Crystal & Symmetry & Case & Functional & Total magnetic moment per cell [μB] & Highest spin magnetic moment among all atomic sites [μB] \\
\hline
AuCl3K4 & Pm-3m & sulfur-on-chlorine substitution (S_Cl), 1/12 substitution & GGA-PBEsol & 1 & 0.754 \\